Computed values

Q: What does G0W0@ωB97X-D3(BJ)//ωB97X-D3(BJ) give for gaseous GeH(OH) (name: hydrido(hydroxo)germanium) (remark: not checked against measurements)?
A: The vertical ionization energy from occupied level 6 (counted from the HOMO, degenerate levels as one) is 30.8 eV.